r2SCAN meta-GGA gives Na3Nb5O10 (C2) a density of 5.14 g/cm3, a cohesive energy of 6.10 eV/atom and a total DOS at the Fermi energy of 0.34 per eV per atom.
r2SCAN meta-GGA gives BaB4O7 (Pmn21) a heat of formation of -2.81 eV/atom.
HSE06 hybrid DFT gives trigonal MnMgTe2 (P-3m1) a decrease in HSE06 Eg on switching to the FM configuration of 0.25 eV and a HSE06 electronic gap with all magnetic moments aligned parallel of 1.03 eV.
DFT (PBE) gives PrFe4B4 (P42/n) a shear modulus of elasticity of 123 GPa and a Young's modulus of 310 GPa.
r2SCAN meta-GGA predicts that Sc4AsP2 (I-42d) has a heat of formation of -1.42 eV/atom.
r2SCAN+rVV10 predicts that AgHgTeCl (P4/nmm) has a heat of formation of -0.33 eV/atom.
r2SCAN meta-GGA gives tetragonal Bi2SeSF2 (P4/nmm) a high-frequency dielectric constant ε∞ (r2SCAN) of 12.29.
DFT (PBE) predicts that cubic IrBaGe (P213) has a density of 8.49 g/cm3, an energy above the lowest-energy combination of other phases of -44 meV per atom, a cohesive energy of 4.88 eV/atom and a total DOS at the Fermi energy of 0.77 per eV per atom.
HSE06 hybrid DFT predicts that trigonal Be2CsF5 (P31m) has a theoretical E_gap of 8.80 eV.
r2SCAN+rVV10 gives rhombohedral CrTlSe2 (R3m) (remark: the magnetic order is undecided) a largest local moment of 2.96 Bohr magnetons, a net magnetization of 0.38 T, a magnitude of the spin polarisation of the Fermi-level density of states of 75 % and a min(E_non-FM) − EFM of 3 meV per magnetic atom.
r2SCAN+U gives rhombohedral KU4O12H3 (R3) a net magnetization of 0.00 μ_B/atom.
DFT (PBEsol) predicts that cubic InNi4Tm (F-43m) has a heat of formation of -0.44 eV/atom.